Simulation summary

the reactant complex of the gas-phase ligand exchange RhF6 + SiCl4 → RhClF5 + SiCl3F, quartet by ωB97X-D3(BJ) → distance between the Rh and F atoms whose bond is broken in the reaction 2.03 Å, MBO of the Rh–F bond that breaks in the reaction 0.39, distance between the Si and Cl atoms whose bond is broken in the reaction 2.30 Å, MBO of the Si–Cl bond that breaks in the reaction 0.70, Rh–Cl separation for the bond created by the reaction 3.75 Å, Mayer bond index of the Rh-Cl bond that the reaction creates 0.00